Calculated properties

At the HSE06 level, SrZrO3 (space group Pm-3m) (in the SrRuO3 lattice) shows a theoretical Eg^dir of 5.333 eV.